Simulation summary

According to DFT-PBEsol, the solute W on the (0001) surface of Ru (P63/mmc) (unreconstructed, with the B step (close-packed, with a triangular microfacet), on the vicinal (01-19) surface with terraces 10.5 Å wide on average, between A and B steps in turn, one W per 8.1 Å of step, with W as an adatom on the terrace, in an hcp hollow) has a local magnetic moment on W of 0.0 Bohr magnetons.